Computed values

HfZr3W4Ag4 (space group I4mm) by r2SCAN+SOC => calculated band gap 0.0 eV
InAlTeS₂ (space group Cm) by evGW0@r2SCAN => calculated band gap 1.7 eV